Computed values

Task: estimate the r²SCAN+rVV10//rev-vdW-DF2 result for O3* → O2* + O* on Ir(211) precovered with 9.1 O/nm² (surface cell area 1.09 nm²) (remark: not checked against measurements; the layer rearranges into a higher form than its reference, and a lower one may exist; an adsorbed state may be short-lived; it may split as it lands; the layer has a lower arrangement that the search missed; the search may have missed a lower arrangement of the layer).
Answer: energy change of the surface reaction, each species adsorbed on its own -2.68 eV

Q: What does optB88-vdW//rev-vdW-DF2 give for the reaction cyclo[CH(O)CHCH2CH2CHCH]* → cyclo[CH(O)CHCHCH2CHCH]* + H* on Rh(100) (remark: not checked against measurements)?
A: The energy change of the surface reaction, each species adsorbed on its own is -0.45 eV.